First-principles data

Calculations on tetragonal P42/nmc HfO2 with Sn substituting 12.5% of the cations (stress-free, one quasi-random Hf28Sn4O64 cell) with r²SCAN (remark: not checked against measurements; the tetragonal cell is distorted, and is tetragonal only on average) yield a mean optical permittivity of 4.65.
Calculations on polar orthorhombic (Pca21) Hf0.5Zr0.5O2 with Ga on 12.5% of the cation sites and Ta on 12.5% of the cation sites (stress-free, one quasi-random Hf12Zr12Ga4Ta4O64 cell) with HSE (remark: not checked against measurements; the polar phase is strongly distorted) yield a mean optical permittivity of 4.50.